First-principles data

* wurtzite gallium arsenide (P6_3mc, #186), Bi_As, 1/24 substitution: r²SCAN substitution energy 1.33 eV